| Formula | Space group | Case | Functional | Remark | Result |
|---|---|---|---|---|---|
| hydroxylated (-111) facet of m-HfO₂ bearing 2.3 terminal and 2.3 bridging OH groups plus 2.3 adsorbed H₂O per nm² | - | surface Hf atom (bonded to 6 O, and to O of the adsorbate; 2.0 Å below the adsorbate-free surface's top heavy atom) beside intact adsorbed H2O, adsorption density 0.76 nm⁻² | HSE06 ΔSCF on r²SCAN+rVV10 geometries | its lab check passed, but had no case like this; its calibration, in a metal, may not carry over; less sure for a transition metal in a compound | Hf 4f7/2 binding energy (referenced to the vacuum level of the adsorbate-free surface, calibrated to one measured line) 21.11 eV |
| monoclinic ZrO2 | P21/c | La on Zr's site next to Si on Zr's site, charge 0, spin 1/2, about C1 symmetry, nucleus: Si with 4 O at 1.63 to 1.69 Å, part of the defect, 3.07 Å from the atom with the most spin | r²SCAN on HSE06 geometries | a lower, rearranged state exists | Voronoi spin population of the atom -0.002 electrons |
| TiRu | Pm-3m, cubic | In diffusing by the vacancy mechanism, occupying the Ru lattice site, associated with a missing Ru atom | optB86b-vdW on r²SCAN geometries | not checked against measurements; a structure wasn't relaxed in its final electronic state; an upper bound; activation energies built on it missed their lab check | Em (3D) 3.95 eV; maximum saddle-point energy of the dopant-moving jumps, with the lowest dopant–vacancy pair as zero 1.35 eV |
| β-Si3N4(0001) with 6.0 Si-H and 6.0 NH per nm² | - | etch step (*N)2(*NH)SiH + HF(g) → (*N)2(*NH)SiF + H2(g) (HF replacing H), 1.50 nm² cell | rev-vdW-DF2//r²SCAN+rVV10 | not checked against measurements | E_ads of the reactant (negative if bound) -0.48 eV; E(separated products) − E(separated reactants) -1.49 eV; energy of reaction from infinitely separated reactants to surface-bound products prior to desorption -1.56 eV; desorption energy E_des of the volatile product 0.07 eV |
| Ruddlesden-Popper Sr₄Ti₃O₁₀ with 2 Sr replaced by La and 2 Ti replaced by Sc per 2 formula units | - | lowest-energy configuration found, zero stress, SG P1, ideal RP-cell axes a ≤ b | r²SCAN+rVV10 | this method missed its lab check; the Ruddlesden-Popper cell can't hold tilts that may lower it; the cell is polar, so this may be a frozen ferroelectric's response | polar soft-mode frequency ωSM along a 107 cm-1; soft phonon frequency for polarization along b 126 cm-1; frequency of the c-polarised soft phonon 196 cm-1; fractional soft-mode contribution to ε_ion along a 0.22; relative contribution of the soft mode to the lattice dielectric constant along b 0.27; proportion of the ionic dielectric response along c arising from the soft phonon 0.15 |
| amorphous SiO₂ capped with amorphous Al₂O₃ | - | O atom (bonded to 4 Al at 1.82 to 2.04 Å; 4.3 Å from the defect's centre; 5.4 Å into the amorphous Al2O3 from the interface) at an O vacancy (charge +2; 3.7 Å into the amorphous Al2O3 from the interface) in a stack | HSE06 ΔSCF | atoms' shifts narrowly missed their lab check; one small model of the interface; includes a wider rearrangement of the stack | O 1s chemical shift relative to the same atom in the absence of the defect 1.39 eV |
| MgZnO2 (Pmc21) with Sb on 12.5% of the Mg sites (2.6×10²¹ cm⁻³) | - | ordered alloy, periodic array of neutral dopants, at the undoped r2SCAN lattice, site symmetry m, no spin-orbit coupling | HSE06 on r²SCAN geometries | not checked against measurements; the host is distorted throughout the cell; another form is close in energy, and other methods may prefer it | calculated mean in-gap impurity-band position ⟨EIB⟩ − E_VBM (minority spin) 1.09 eV; calculated minority-spin in-gap impurity band minimum (energy above the VBM) 0.80 eV; calculated energy above Ev of the top of the minority-spin impurity band in the band gap 1.16 eV; occupancy of the minority-spin in-gap impurity band 100 %; Sb-projected weight of the in-gap impurity band (minority spin) 28 %; fraction of the minority-spin in-gap impurity band localized on the nearest neighbors of Sb 56 % |
| antipolar Pbca phase of ZrO₂ with uncompensated oxygen vacancies at 1.56% of the oxygen sites | - | in-plane lattice fixed to that of the (111)-oriented polar phase under +2% biaxial strain, own lowest-energy orientation, Zr₃₂O₆₃ supercell | r2SCAN | not checked against measurements | shortest cell edge in the pseudocubic setting 5.100 Å; intermediate pseudocubic lattice constant 5.127 Å; longest cell edge in the pseudocubic setting 5.317 Å |
| oxidation of the Si–H bond in SiH(OH)₂-H by peracetic acid in aqueous solution | - | stepwise oxidative pathway, 1 M etchant, 3 added explicit waters | ωB97M-V/C-PCM//B3LYP-D4 | this method missed its lab check; in ωB97M-V/SMD it lies below a neighboring minimum, so is no barrier from that side | Gibbs energy ΔG at 25 °C of transition state 2 (2 hydrogen transfers) referenced to infinitely separated reactants 75.3 kJ/mol |
| HCl + Sc(OH)₂(OScCl₂(H₂O))(H₂O) → ScCl₃(H₂O) + Sc(OH)₃(H₂O) in aqueous solution | - | un-ionized molecules at 1 M in pure water, without explicit solvation | LC-ωPBE-D3(BJ)/SMD//B3LYP-D4 | checked against only a few measurements | Gibbs free energy change for the reaction at 25 °C 1.6 kJ/mol |
| gas-phase ligand swap Mo(N(CH₃)₂)4 + SiH₂I₂ → Mo(N(CH₃)₂)3I + SiH₂IN(CH₃)₂ | - | - | ωB97X-D3(BJ) | - | molar reaction entropy ΔrS at T = 298 K and p = 1 bar 22.1 J/(mol K); zero-point energy correction to the reaction enthalpy 4.8 kJ/mol |
| SiO₂-covered Si(110) | - | O atom (bonded to 2 Si at 1.61 to 1.63 Å with an angle of 160°; 3.5 Å from the defect's centre; 2.8 Å into the amorphous SiO2 from the interface) at a Si dangling bond (backed by two O and one Si) with added SH (charge 0; 2.1 Å into the amorphous SiO2 from the interface) in a stack | HSE06 ΔSCF | atoms' shifts narrowly missed their lab check; one small model of the interface | O 1s chemical shift relative to the same atom in the absence of the defect 0.19 eV |